First-principles data

Formula  Symmetry  Theory  Result  experimental value
La₂CI₂  R-3m  rev-vdW-DF2  formation enthalpy -0.94 eV per atom  -
potassium triborate (KB₃O₅)  C2/c  r2SCAN+rVV10  average volume per atom 11.2 Å³ per atom  -
zirconium dichloride (ZrCl₂)  P-3m1  r2SCAN+D4  formation enthalpy -1.88 eV per atom  ZrCl2 (phase not stated): formation enthalpy -502 kJ/mol (298.15 K)
Sr₂MnBi₂  P-6m2  DFT (r2SCAN)  formation enthalpy -0.67 eV per atom  -
Pd5Br2Cl8  P-1  r2SCAN+rVV10  formation enthalpy -0.64 eV per atom  -
cobalt oxyhydroxide (CoO(OH))  P2₁/c  r2SCAN+rVV10  crystal density 5.65 g/cm³; cohesive energy 4.55 eV per atom  CoO(OH) (heterogenite, R-3m): density 4.931 g/cm³ (calculated from X-ray cell)
ScUO4  P2/c  DFT (r2SCAN)  formation enthalpy -3.67 eV per atom  -
MnPtZn2  Fm-3m  DFT-PBE  crystal density 11.06 g/cm³; energy relative to competing phases 51 meV atom⁻¹; cohesive energy 3.21 eV per atom; total DOS at the Fermi energy 0.34 per eV per atom  -